Calculated properties

* reaction Ir(C2H4)2(Cp)* → Ir(C2H4)2* + (Cp)* on Ir(211) precovered with 7.7 O per nm², 1.82 nm² cell: optB88-vdW//rev-vdW-DF2 (remark: the same calculation in rev-vdW-DF2 missed its lab check on clean surfaces' barriers; the barrier may be too high, as the path starts above the reactants' lowest state; a lower path may have been missed; any barrier to entering the layer is left out; DFT didn't follow the whole path) apparent activation barrier, referenced to the gas-phase reactant -0.90 eV
* Si vacancy near the interface of nitrided SiO2 on the polar faces of 4H-SiC, 3.2 Å into the 4H-SiC from interface 1, the Si face, (0001), of 4H-SiC against nitrided SiO2, at a site bonded to 4 C: HSE06 hybrid DFT (remark: one site in one model; this method missed its lab check) isotropic C-13 hyperfine coupling of the atom with the most spin at charge state -1 21.3 MHz
* (110) surface of diamond covered with hydrogen except at the reaction site, reaction C2H4(g) → C2H4* (addition to dangling bonds; one C atom bonds to each site) at two top atoms that face each other across a trough (bare C and bare C), 1.07 nm² cell: transition-state theory on rev-vdW-DF2//r²SCAN+rVV10 (remark: r2SCAN+rVV10 missed its lab check on barriers) log10(rate/s⁻¹) per free site from the gas at 1 Torr, 700 °C 0.8, log10(rate/s⁻¹) per free site from the gas at 1 Torr, 900 °C 1.1, log10(rate/s⁻¹) per free site from the gas at 1 Torr, 1100 °C 1.4
* HZO (space group Pc), C–Ti defect pair (CO–TiHf), polar orthorhombic phase, Hf and Zr in alternate (001) planes, charge +1, spin 1/2, on the O site with 2 Hf and 1 Zr at a mean 2.11 Å, about C1 symmetry, nucleus: O with 2 Zr at 2.00 to 2.08 Å and 1 Ti at 2.33 Å, 2.64 Å from the atom with the most spin: HSE06 hybrid DFT (remark: this charge is never the stable one; the sign means little, as η is near 1) ¹⁷O NQCC -1.48 MHz, electric field gradient asymmetry parameter 0.91
* diamond-cubic Ge (space group Fd-3m), Al on Ge's site next to N on Ge's site, net spin 0 μB at charge 0 and 1 μB at charge -1: DD-r²SCAN (remark: one charge is never the lowest (negative U); from an extrapolated curve; such barriers missed their lab check, and real ones can be far lower) classical thermal barrier for electron capture from the 1D configuration-coordinate model, starting charge state 0 0.00 eV
* wurtzite AlN (space group P63mc), Ge on Al's site next to interstitial N, charge -1, spin 1/2, about Cs symmetry, nucleus: Al with 4 N at 1.87 to 1.89 Å, 4.94 Å from the atom with the most spin, mean of 2 alike: HSE06 hybrid DFT (remark: this charge is never the stable one; the isotropic part lacks core polarization) ²⁷Al Fermi contact coupling A_iso 15.0 MHz, ²⁷Al anisotropic hyperfine constant b (A∥ = a + 2b) 0.80 MHz
* amorphous oxide with a metal composition of In:Ga:Zn = 3:1:1, O atom (bonded to 1 In and 2 Ga at 1.81 to 2.17 Å), defect-free, quenched sample 7: r2SCAN meta-GGA (remark: such values missed their lab check; a learned potential made the glass) ¹⁷O NMR quadrupolar coupling parameter C_Q 4.81 MHz, quadrupolar asymmetry parameter η_Q 0.22
* amorphous indium-zinc oxide (5:1 In:Zn), In atom (bonded to 5 O; 2.68 Å from the defect) at interstitial H (charge +1; as a hydroxyl; nearest metals In at 2.6 Å, In at 2.7 Å, In at 2.7 Å, In at 2.8 Å and In at 2.8 Å): r2SCAN meta-GGA (remark: such values missed their lab check, which had only other elements; a learned potential made the glass) C_Q (e²qQ/h) of ¹¹⁵In 166 MHz, quadrupolar asymmetry parameter η_Q 0.41
* In2O3 (cubic, Ia-3) with a substitutional F content of 4.8×10²⁰/cm³ (1.04% of O lattice sites), periodic array of neutral dopants, at the undoped r2SCAN lattice, no spin-orbit coupling: LAK on r²SCAN geometries (remark: the same calculation in HSE06 missed its lab check) calculated change in the gap between the host-like VBM and CBM on doping -0.026 eV
* SiH3N(CH3)2* → N(CH3)2* + SiH3* on the (100) face of CoSi, Co/Si-terminated, with 2.6 acac nm⁻² preadsorbed, 1.56 nm² cell, acac: acetylacetonate: harmonic transition-state theory on r²SCAN+rVV10//rev-vdW-DF2 (remark: the same calculation in rev-vdW-DF2 missed its lab check on clean surfaces' barriers; the energy of spin polarization is rev-vdW-DF2's; only an estimate, as no saddle converged; the slab's lower magnetic state isn't used; may be too fast, as any rise to the separated fragments isn't counted) log₁₀ of the reaction probability per gas-surface collision at 300 °C, without blocking by the layer -15.3
* inward transport of oxygen atoms at the (111)-oriented platinum surface, the most weakly bound atom of an adsorbed layer of 14.8 O atoms/nm² (7 per cell), with the others left on the surface, from its most stable site up to 2.15 Å deep to that 2.15 to 4.3 Å deep: BEEF-vdW on rescaled rev-vdW-DF2 geometries (remark: not checked against measurements; a host atom moved far off its site; metastable, as a structure with a displaced host atom lies lower; the saddle leads to a state with a displaced host atom) ZPE-uncorrected overall barrier 1.62 eV
* α-quartz silicon dioxide, C–Li defect pair (C_O–Li_i), net spin 2 μB at charge +1 and 1 μB at charge 0, in a metastable form at charge 0: HSE06 hybrid DFT (remark: the pair isn't bound at some charges; such energies were too low in their lab check) E_em for electron capture at q = +1 (vertical, if radiative) 3.02 eV, vertical optical ionization energy, electron to the conduction band, initial charge state 0 5.71 eV, vertical optical emission energy, defect to valence band, charge 0 before capture 2.12 eV, vertical hole photoionization energy of the defect in charge state +1 4.80 eV
* an extra Y atom in amorphous sp²-bonded BN, mean over cells' lowest sites: HSE06 on r²SCAN geometries (remark: not checked against measurements; the glass is a bond-switching model; a charge between them is left out, as it didn't stay on the guest) (+1/+3) defect level above the top of the valence band 1.08 eV
* 4H-SiC (space group P63mc), vanadium (V, which isn't a vacancy) on Si's site, 4H polytype, charge +1, on the Si site with 4 C at 1.89 to 1.90 Å, atom: C with 1 V at 1.91 Å and 3 Si at 1.91 Å, 1.9 Å from the defect: HSE06 ΔSCF on r²SCAN geometries (remark: such values missed their lab check) C 1s XPS chemical shift vs. the equivalent site in the defect-free crystal 0.53 eV, C 1s core-level binding energy shift relative to the average over C sites in the perfect crystal 0.51 eV
* CH3CH(CH3)OH on rhodium(111) with a Me-amd precoverage of 2.5 per nm², 1.57 nm² cell, Me-amd: N,N'-dimethylacetamidinate: optB88-vdW//rev-vdW-DF2 (remark: the same calculation in rev-vdW-DF2 missed its lab check on clean surfaces; the clean surface's cell may differ in width; it binds differently on the clean surface) adsorption energy relative to that on the clean surface (positive = destabilized) -0.12 eV
* Ti2AlN (space group P63/mmc), La migration by the vacancy mechanism, on Al's site, paired with a vacancy of Al: optB86b-vdW on r²SCAN geometries (remark: the same calculation in r2SCAN missed its lab check) E_a for diffusion at constant c_v 0.10 eV